Relaxed structures from a DFT study of a free-standing (110) film of 6 cation layers cut from tetragonal (P42/nmc) ZrO2; indexed on a 3.6 × 3.6 × 5.2 Å cell, with 4 H2O taken up on each face per 26 Å² cell

They can include metastable forms, forms that only their symmetry keeps from distorting, and reference structures, such as a clean host or a free molecule. Many lattices were held, and may come from another functional. Learned potentials proposed many of the starting structures, and made any amorphous part.

A film (16 H, 32 O and 12 Zr atoms), relaxed in r2SCAN+rVV10:
60
Lattice="5.0837 0 0 0 5.2038 0 0 0 35.1" pbc="T T F"
H 1.551 4.279 6.997
H 5.005 2.334 7.603
O 0.79 4.137 7.568
H 0.322 5.003 7.591
O 4.708 1.436 7.824
H 4.167 1.535 8.65
H 0.986 1.065 9.327
H 1.39 3.722 9.314
H 2.784 2.404 10.111
O 3.492 1.711 10.235
O 1.624 3.485 10.23
H 4.875 4.988 10.184
O 0.942 0.89 10.277
O 4.167 4.303 10.296
Zr 5.077 2.612 11.431
Zr 2.585 5.195 11.402
O 1.198 4.137 12.635
O 3.923 1.049 12.657
O 1.371 1.535 12.653
O 3.735 3.651 12.692
Zr 2.545 2.58 13.964
Zr 0.017 5.187 13.954
O 1.268 1.031 15.231
O 3.811 1.545 15.226
O 1.295 3.633 15.221
O 3.847 4.15 15.244
Zr 0.008 2.593 16.496
Zr 2.556 5.192 16.494
O 3.824 1.029 17.762
O 1.279 1.553 17.773
O 3.824 3.63 17.773
O 1.279 4.156 17.761
Zr 2.555 2.59 19.04
Zr 0.008 5.194 19.038
O 1.29 1.031 20.318
O 3.842 1.547 20.294
O 1.263 3.629 20.299
O 3.807 4.147 20.305
Zr 0.013 2.587 21.581
Zr 2.545 5.181 21.57
O 3.721 1.049 22.85
O 1.182 1.535 22.91
O 3.907 3.651 22.869
O 1.355 4.135 22.869
Zr 5.072 0.005 24.106
Zr 2.569 2.599 24.129
O 1.617 0.889 25.287
O 4.157 1.713 25.253
O 0.928 3.501 25.269
O 3.477 4.316 25.279
H 4.879 2.387 25.378
H 2.777 5.019 25.364
H 1.488 0.878 26.246
H 1.107 3.813 26.183
H 3.729 3.79 26.849
H 3.869 2.507 27.676
O 3.804 3.463 27.788
O 1.255 4.641 27.756
H 0.446 4.209 28.088
H 2.029 4.163 28.103
